Calculated properties

crystal & system & functional & remark & energy of the molecule beside the bond before it reacts (relative to the free gas and the empty glass) [eV] \\
\hline
silicon-rich amorphous SiN:H containing 13 at.% hydrogen (modeled as Si$_{52}$N$_{56}$H$_{16}$) & reaction Si-H + H2 → Si-H + H2 of one molecule with one Si-H bond, one 1.48 Å bond chosen for a low-energy final state, first coordination shell 2 H + 2 N around the attacked Si and 1 Si around the leaving H & r²SCAN on r²SCAN+rVV10 geometries & not checked against measurements; the glass is a bond-switching model & 0.09 \\
a-GeSe & reaction Ge-Ge + H2 → Ge-H + H-Ge of one molecule with one Ge-Ge bond, for one 2.55 Å bond taken as typical, between an attacked Ge with 2 Se and 2 Ge nearest neighbours and a leaving Ge with 3 Se and 1 Ge at 105°, 115° and 132° to the bond & rev-vdW-DF2 on r²SCAN+rVV10 geometries & not checked against measurements; a learned potential made the glass; includes a lasting rearrangement of the glass & 0.50 \\
amorphous InGaZnO4 & reaction In-O + H2 → In-H + H-O of one molecule with one In-O bond, at one 2.19 Å bond picked as typical, with the attacked In bonded to 6 O, and the leaving O to 4 In at angles of 108°, 112° and 139° to the bond & r²SCAN on r²SCAN+rVV10 geometries & not checked against measurements; a learned potential made the glass; the search is unsure in glasses with a metal & 0.80 \\
a-SrTiO$_3$ & reaction Sr-O + H2 → Sr-H + H-O of one molecule with one Sr-O bond, for cleavage of one typical Sr–O bond of length 2.59 Å, Sr center bound to 7 O, departing O bound to 1 Ti and 3 Sr, angles at O of 89°, 97° and 110° to the bond & r²SCAN+rVV10 & not checked against measurements; a learned potential made the glass; other bonds change too; the search is unsure in glasses with a metal & 0.48 \\
amorphous La2O3 & reaction La-O + H2 → La-H + H-O of one molecule with one La-O bond, at one 2.44 Å bond picked for a low transition state, with the attacked La bonded to 6 O, and the leaving O to 4 La at angles of 90°, 119° and 137° to the bond & rev-vdW-DF2 on r²SCAN+rVV10 geometries & not checked against measurements; a learned potential made the glass; the search is unsure in glasses with a metal & 0.06 \\
a-WO$_3$ & reaction W-O + HF → W-F + H-O of one molecule with one W-O bond, scission of a representative 1.94 Å bond, with 6 O around the attacked tungsten and 2 W subtending 121° at the leaving oxygen & r²SCAN on r²SCAN+rVV10 geometries & not checked against measurements; a learned potential made the glass; its cells are open ones, with large voids; the search is unsure in glasses with a metal & -0.25 \\
a-As$_2$Se$_3$ & reaction As-Se + NH3 → As-NH2 + H-Se of one molecule with one As-Se bond, one site chosen for a low-lying TS, d(As–Se) = 2.46 Å, ∠As–Se–As = 91°, 3 Se on the attacked As, 2 As on the leaving Se & rev-vdW-DF2 on r²SCAN+rVV10 geometries & not checked against measurements; a learned potential made the glass & -0.28 \\
a-GeSe$_2$ & reaction Ge-Se + HCl → Ge-Cl + H-Se of one molecule with one Ge-Se bond, attack on Ge bonded to 4 Se, cleaving one 2.4 Å bond to Se that bridges 2 Ge at 79°, site chosen for low product energy & rev-vdW-DF2 on r²SCAN+rVV10 geometries & not checked against measurements; a learned potential made the glass & -0.44 \\
hydrogenated amorphous silicon carbide (SiC:H) with 42% H (modelled as Si40C44H60) & reaction Si-CH3 + CH3OH → Si-OCH3 + CH4 of one molecule with one Si-CH3 bond, at one 1.87 Å bond picked for a low transition state, with the attacked Si bonded to 1 H and 3 C, and the leaving C to 3 H and 1 Si at angles of 107°, 112° and 114° to the bond & r²SCAN+rVV10 & not checked against measurements; the glass is a bond-switching model & -0.13 \\
amorphous phosphosilicate with a 1:8 phosphorus-to-silicon atom ratio (represented by Si$_{32}$P$_4$O$_{74}$) & reaction P-O + CH3OH → P-OCH3 + H-O of one molecule with one P-O bond, local environment of one typical 1.56 Å bond: 4 O around the attacked P, 1 P and 1 Si around the departing O, with a 144° bond angle at the latter & PBE0-D3(BJ) on r²SCAN+rVV10 geometries & not checked against measurements; the glass is a bond-switching model & -0.58 \\
a-CaMgSi$_2$O$_6$ & reaction Si-O + NH3 → Si-NH2 + H-O of one molecule with one Si-O bond, reaction at Si in 4-fold O coordination, cleaving a representative 1.68 Å bond to O that is linked to 2 Si and 1 Ca at 89° and 124° to the cleaved bond & PBE0-D3(BJ) on r²SCAN+rVV10 geometries & not checked against measurements; a learned potential made the glass; other bonds change too; the search is unsure in glasses with a metal; includes a lasting rearrangement of the glass & 1.51 \\
amorphous SnO2 & reaction Sn-O + NH3 → Sn-NH2 + H-O of one molecule with one Sn-O bond, at one 2.05 Å bond picked for a low transition state, with the attacked Sn bonded to 5 O, and the leaving O to 3 Sn at angles of 106° and 126° to the bond & PBE0-D3(BJ) on r²SCAN+rVV10 geometries & not checked against measurements; a learned potential made the glass; other bonds change too; the search is unsure in glasses with a metal & -0.54 \\
a-La$_2$Si$_2$O$_7$ & reaction Si-O + H2 → Si-H + H-O of one molecule with one Si-O bond, one site selected for a low-lying product, d(Si–O) = 1.64 Å, attacked Si with 4 O neighbors, leaving O with 1 Si and 2 La, ∠ at O = 96° and 108° from this bond & r²SCAN+rVV10 & not checked against measurements; a learned potential made the glass; other bonds change too; the search is unsure in glasses with a metal & 0.20 \\
amorphous SiOC (9 at.% C, no H, modeled as Si$_{42}$C$_{10}$O$_{64}$) & reaction Si-O + H2S → Si-SH + H-O of one molecule with one Si-O bond, for one 1.68 Å Si–O bond selected for low transition-state energy, attacked Si coordinated by 3 O and 1 C, leaving O by 2 Si, Si–O–Si angle 125° & r²SCAN on r²SCAN+rVV10 geometries & not checked against measurements; the glass is a bond-switching model & -0.18 \\
borophosphosilicate glass (Si$_{28}$B$_6$P$_4$O$_{75}$, B:P:Si = 3:2:14) & reaction Si-O + HBr → Si-Br + H-O of one molecule with one Si-O bond, scission of a representative 1.61 Å bond, with 4 O around the attacked silicon and 2 Si subtending 150° at the leaving oxygen & r²SCAN on r²SCAN+rVV10 geometries & not checked against measurements; the glass is a bond-switching model & -0.05 \\
organosilica glass (SiCOH) with Si:CH3 = 3:1 (model composition Si$_{30}$C$_{10}$O$_{55}$H$_{30}$) & reaction Si-CH3 + CH3OH → Si-OCH3 + CH4 of one molecule with one Si-CH3 bond, one bond selected for low E$_{TS}$, r = 1.83 Å, θ(Si–C–X) = 108°/112°/113°, nearest neighbors of attacked Si: 3 O and 1 C, of leaving C: 3 H and 1 Si & r²SCAN+rVV10 & not checked against measurements; the glass is a bond-switching model & -0.51 \\